Formula; Symmetry; Case; Theory; Remark; Result
surface decomposition of CH2N* to CH2* + N* on the Si termination of NbSi2(10-12); -; -; r2SCAN+rVV10//rev-vdW-DF2; "not checked against measurements; the surface itself rearranges"; energy of reaction with all species adsorbed separately -0.59 eV
PtTl2; I4/mcm; r2SCAN structure; GGA-PBEsol; -; v_F (Fermi-surface average) 7.97 ×10⁵ m/s
H-covered Si(001)-2×1 with unrebonded SB steps; -; reaction SiH2(g) + H* → SiH3* (insertion in a surface bond) at a surface Si atom at a step's edge, 4.73 nm² cell; ωB97M-V//r2SCAN+rVV10 with a CCSD(T) cluster correction; "not checked against measurements; a structure isn't fully relaxed"; "E_ads of the unreacted molecule (negative = bound) -0.86 eV; energy change on going from the separated reactants to the product -2.61 eV"
an isolated pair of neutral Br and I atoms; -; lowest electronic state found, relative to the separate atoms; scalar-relativistic CCSD(T); not checked against measurements; "interatomic potential at 0.35 Å 7428.8 eV; interatomic potential at 0.8 Å 566.4 eV; interatomic potential at 0.9 Å 352.9 eV; interatomic potential at 1 Å 228.7 eV; interatomic potential at 1.1 Å 152.7 eV; interatomic potential at 1.2 Å 103.6 eV"
cluster of 3 W atoms on a single layer of 1T-PtSe2; -; lowest flat-lying form; r2SCAN+rVV10; the flat form isn't level; "shortest W-W distance in the cluster 2.23 angstrom; shortest interatomic distance to Se in the surface 2.43 angstrom; sum of the Bader charges of the cluster atoms 1.33 e; total Hirshfeld spin moment of the cluster 0.2 Bohr magnetons; cluster–substrate binding energy excluding the relaxation of the detached cluster (positive = bound) 4.98 eV"
hydroxylated tetragonal SrTiO3(001), SrO-ended, with 3.3 OH that bridge two Sr and 3.3 lattice OH per nm²; -; "band of the skeletal bend at OH bonded to two Sr and Ti (mixed with the skeletal bend at OH bonded to two Sr; 3 modes per cell), 1.2 nm² cell"; rev-vdW-DF2; "such values missed their lab check in r2SCAN+rVV10; the real surface's full reconstruction is left out; less sure, as it couples to atoms that were held"; intensity-weighted mean harmonic frequency 462 cm-1
bcc Mo(110)/C (7.8 at./nm²)/fcc Cu(111) stack; -; listed from the bottom up, matched at 11:14 surface cells, strained by up to 1.7%, each crystal's close-packed rows turned from the last one's by 4°; r2SCAN meta-GGA; "an idealized interface; a lower structure may exist"; Q_Bader/A of the C -11.4 e/nm²
gas-phase ion-pair formation e⁻ + GeH3Et → GeH2Et⁺ + H⁻ + e⁻; -; -; B2GP-PLYP-D3(BJ)//ωB97X-D3(BJ); not checked against measurements; thermochemical threshold E_th(0 K) 10.15 eV
amorphous mixed oxide of indium, gallium and zinc in the atomic proportions 1:3:2; -; "Ga atom (bonded to 4 O; 3.73 Å from the defect) at interstitial H (charge -1; as H on metal; nearest metals Zn at 1.7 Å, Zn at 2.1 Å, Ga at 2.5 Å, In at 3.2 Å and Zn at 3.4 Å)"; HSE06 on r2SCAN geometries; "such values missed their lab check; a learned potential made the glass; usually not the lowest form at this charge"; nuclear quadrupole coupling constant C_Q of ⁷¹Ga 20.8 MHz
amorphous indium gallium oxide (In:Ga = 2:1 in atomic ratio) with interstitial hydrogen; -; mean over sites; DD-PBE0; "a learned potential made the glass; not checked against measurements; some of its traps are shallow in r2SCAN, and may ionise in a larger cell"; "E_c − ε(+1/-1) -0.66 eV; CTL (+1/-1) depth from the CBM, including any downhill hop at each charge -0.68 eV"
clean TiN(100); -; "reaction [C5H7O2]* + Ru(tmm)(CO)3 → [C5H7O2]Ru(tmm)(CO)2* + CO (Ru(tmm)(CO)3 = tricarbonyl(trimethylenemethane)ruthenium) at a full inhibitor layer of acetylacetone (enol) (bound by Hacac → C5H7O2* + ½ H2; 3.4 per nm²), less one molecule per cell,, 1.78 nm² cell, gas at 10 Pa"; transition-state theory on r2SCAN+rVV10; "not checked against measurements; a structure isn't fully relaxed; from a constrained structure, not a true saddle; with estimated vibrations"; log10 of the reactive sticking probability at 250 °C -25.5
amorphous HfO2 with 6.7 OH per nm²; -; Hf atom (bonded to 4 N, and to O of the surface) of intact adsorbed Hf(NMe2)4, coverage 0.84 per nm²; r2SCAN ΔSCF on r2SCAN+rVV10 geometries; "not checked against measurements; one small patch, and a learned potential made the glass; at best metastable, as a reacted form is lower; a bond of the surface opens; less sure for a transition metal in a compound"; "Hf 4f7/2 chemical shift ΔE_B relative to Hf with 4 N nearest neighbours in Hf(NMe2)4 vapour -0.11 eV; initial-state part of the Hf 4f7/2 shift (relative to Hf bonded to 4 N in gaseous Hf(NMe2)4) 0.68 eV; final-state (screening) part of the Hf 4f7/2 shift (relative to Hf bonded to 4 N in gaseous Hf(NMe2)4) -0.79 eV"
amorphous InGaZnO4 with 6.9 OH per nm²; -; "N atom (in C2H7InNO; bonded to 2 C and In, and to Ga of the surface) of the adsorbed product of the step O-In(NMe2)2* + H2O → O-In(NMe2)(OH)* + HNMe2 (earlier: In(NMe2)3 monomer binds at O-H and loses NMe2 as HNMe2), coverage 0.86 per nm²"; HSE06 ΔSCF on r2SCAN+rVV10 geometries; "not checked against measurements; one small patch, and a learned potential made the glass; the surface is metastable, as it has a lower form; the product may have lower forms"; core-level N 1s binding-energy shift (relative to N bonded to 2 C and In in gaseous In(NMe2)3) 0.63 eV
the reaction RuCl2(CO)3* + AlH3* → RuCl(CO)3* + AlH3Cl* on Al-terminated RuAl(100); -; -; harmonic transition-state theory on optB88-vdW//rev-vdW-DF2; "the same calculation in rev-vdW-DF2 missed its lab check on barriers; no saddle, as the path falls straight to the products"; "log₁₀(k_1/s⁻¹), forward step, per site with θ = 1 for each adsorbed reactant, T = 200 °C 9.8; log₁₀(k_1/s⁻¹), forward step, per site with θ = 1 for each adsorbed reactant, T = 300 °C 10.2; log₁₀(k_1/s⁻¹), forward step, per site with θ = 1 for each adsorbed reactant, T = 400 °C 10.6; base-10 logarithm of the per-site reverse rate constant in s⁻¹ at 300 °C and unit coverages 2.8"
an O vacancy near the interface of amorphous HfO2 on amorphous In3GaZn2O8; -; 2.9 Å into the amorphous In3GaZn2O8 from interface 1, total charge 0, reaction: the O vacancy + H2 → 2 H on its cations; HISS; "one path at one site in one model; not checked against measurements"; "transition-state energy relative to the isolated neutral site and gas-phase H2 2.13 eV; energy of the reaction-path end point relative to the neutral site and H2 at infinite separation 0.71 eV"
pair of neutral Li and Ba atoms in vacuum; -; lowest electronic state found, spin-unrestricted; scalar-relativistic r2SCAN; -; "⟨S²⟩ at 0.8 Å 3.76; ⟨S²⟩ at 0.9 Å 3.76; ⟨S²⟩ at 1 Å 3.76; ⟨S²⟩ at 1.1 Å 3.76; ⟨S²⟩ at 1.2 Å 3.76; ⟨S²⟩ at 1.3 Å 3.76"
bare Mo(110); -; "reaction MoCl3* → MoCl2* + Cl* (further dissociation; following MoCl5 → MoCl4* + Cl* and then MoCl4* → MoCl3* + Cl*; the grafted Mo is bonded to three Mo of the surface), 1.12 nm² cell"; rev-vdW-DF2//r2SCAN+rVV10; not checked against measurements; "energy barrier 0.01 eV; barrier for the reverse reaction 0.56 eV"
pair of neutral Br and Ag atoms in vacuum; -; lowest electronic state found, the interaction energy over the bare nuclei's repulsion; scalar-relativistic r2SCAN; not checked against measurements; "Coulomb screening factor for atoms 1.3 Å apart 0.00244; Coulomb screening factor for atoms 1.4 Å apart 0.00164; Coulomb screening factor for atoms 1.5 Å apart 0.00106; Coulomb screening factor for atoms 1.6 Å apart 0.000650; Coulomb screening factor for atoms 1.8 Å apart 0.000134; Coulomb screening factor for atoms 2 Å apart -0.000128"
the gas-phase dissociative electron attachment e⁻ + BMe2F → BMeF + CH3⁻; -; -; PBE0-D3(BJ)//ωB97X-D3(BJ); not checked against measurements; thermochemical threshold E_th(0 K) 4.48 eV
the gas-phase dissociative ionization e⁻ + CHF2CHF → CHF2CF⁺ + H + 2 e⁻; -; parent molecule: 1,2,2-trifluoroethyl radical; CCSD(T)//ωB97X-D3(BJ); not checked against measurements; thermochemical threshold E_th(0 K) 14.12 eV
t-phase (P42/nmc) ZrO2 containing 6.25 at.% Y on a cation basis and compensating V_O on 1.56% of the O sites, with Y successively filling adjacent cation planes parallel to (001) of the polar phase; -; stress-free, Zr30Y2O63 cell; GGA-PBEsol; -; "shortest pseudocubic lattice parameter 5.083 angstrom; middle pseudocubic lattice parameter 5.088 angstrom; longest pseudocubic lattice constant 5.162 angstrom"
gas-phase reaction MoH2Cp2 + Si(O)(OSiH3)2 → MoH(OSiH(OSiH3)2)Cp2; -; "second reactant: a molecular model of a silanone, which is an Si=O; surface modeled: silica"; r2SCAN-D4//ωB97X-D3(BJ); not checked against measurements; H(products) − H(reactants) at 298 K -201.3 kJ mol⁻¹
polar orthorhombic Hf0.5Zr0.5O2 (space group 29) with cation-site Mg at 3.12% and compensating O vacancies on 1.56% of the O sublattice; -; (001) film at -3% biaxial strain, one quasi-random Zr16Hf15MgO63 cell; DFT-LDA; not checked against measurements; "lattice constant a 5.032 angstrom; b-axis length 4.846 angstrom; c-axis length 5.137 angstrom"
a-GaZnO (Ga:Zn = 1:1); -; "Ga atom (bonded to 4 O; 3.97 Å from the defect) at an O vacancy holding two H (charge +2; as one H on metal and a hydroxyl; the missing O was bonded to 2 Ga and 1 Zn; nearest metals Ga at 1.7 Å, Ga at 2.1 Å, Zn at 2.2 Å, Zn at 3.3 Å and Zn at 3.5 Å)"; LAK on r2SCAN geometries; "such values missed their lab check; a learned potential made the glass"; nuclear quadrupole coupling constant C_Q of ⁷¹Ga 14.5 MHz